| Compound | System | Functional | Remark | Result |
|---|---|---|---|---|
| interstitial H near the Si3N4/Al0.25Ga0.75N interfaces on both polar faces | 1.2 Å into the Al0.25Ga0.75N from interface 1, the metal face, (0001), of Al0.25Ga0.75N against Si3N4, bonded to 1 N at charge +1, bonded to 2 Al + 1 Ga at charge -1 | HISS | one site in one model; its depth differs with its charge; the same calculation in HSE06 missed its lab check | (+1/-1) charge transition level above the VBM of Al0.25Ga0.75N 3.51 eV |
| an N vacancy near the interface of Al2O3 on Al0.25Ga0.75N(0001) | 1.5 Å into the Al0.25Ga0.75N from interface 1, the Ga face, (0001), of Al0.25Ga0.75N against Al2O3, at a site bonded to 1 Al + 3 Ga | HSE06 | one site in one model; one charge is only metastable; the defect moves or rebonds away from this site; this method missed its lab check | (+1/0) charge transition level above the VBM of Al0.25Ga0.75N 4.17 eV; E_CBM(Al0.25Ga0.75N) − ε(+1/0) -0.45 eV; E(+1/0) − EV, with EV of amorphous Al2O3 4.39 eV; trap depth below the conduction band of amorphous Al2O3, +1/0 transition 1.05 eV; (+1/-1) charge transition level above the VBM of Al0.25Ga0.75N 3.75 eV; E_CBM(Al0.25Ga0.75N) − ε(+1/-1) -0.03 eV |